First-principles data

When orthorhombic GaBPAs in Pmm2 is calculated with SCAN, the computed energy gap is 0.40 eV. We ran PBEsol on monoclinic Ga2Al3As5 in Cm and found that its electron band mass is 0.08 m_e. When trigonal In5AlP3Sb3 in P3m1 is calculated with SevenNet-0 (machine-learned potential), the bulk modulus B0 is 42 GPa. We ran MS2 on tetragonal Sr2TaO4 in I4/mmm (+3% uniaxial strain along [100]) and found that its computed energy gap is 0.00 eV.